| crystal | space group | system | method | remark | formation energy per atom [eV per atom] |
|---|---|---|---|---|---|
| Janus SnSSe | P3m1 | - | DFT-LDA | - | -0.48 |
| TiCrN₂ | P4/mmm | superlattice with 3/3 periodicity | GGA-PBE | not the ground state; doubtful: it includes the strain energy of another functional's geometry | -1.03 |